Computed values

| Compound | Symmetry | Case | Theory | Bulk modulus B0 [GPa] |
|---|---|---|---|---|
| CaSn2S3 | P-3m1 | - | DFT (PBEsol) | 61 |
| Sr3Cu2Zn2Sb4 | P-3m1 | - | MACE-MPA-0 (machine-learned potential) | 43 |
| Pt12Ni2Ru | I4/m | - | SevenNet-0 (machine-learned potential) | 219 |
| MgMnRhPt | F-43m | - | HSE06 hybrid DFT | 146 |
| TiNbMo6 | P4/mmm | - | DFT (PBEsol) | 247 |
| Y6Co4AgAu | I4/mmm | - | DFT (PBEsol) | 91 |
| RbBaRhF6 | F-43m | - | DFT (PBEsol) | 41 |
| TiFePd2 | I4/mmm | - | EAM (force field) | 154 |
| LuRuZn4 | F-43m | - | HSE06 hybrid DFT | 120 |
| In2Al3P2Sb3 | R3m | - | PET-MAD-S 1.6 (machine-learned potential) | 55 |
| GaBP2 | P-4m2 | - | r2SCAN meta-GGA | 119 |
| HfMo5 | Cmmm | on the lattice of VMo5 | HSE06 hybrid DFT | 326 |
| Rb2MgCaF6 | Fm-3m | - | r2SCAN meta-GGA | 67 |
| C10H15N3S8 | P1 | - | SevenNet-0+D3(BJ) (machine-learned potential) | 15 |
| Sc3Ni2Ag | P4/mmm | - | r2SCAN meta-GGA | 104 |
| Y3HfZn2Al6 | R3m | - | PET-OMat-S (machine-learned potential) | 82 |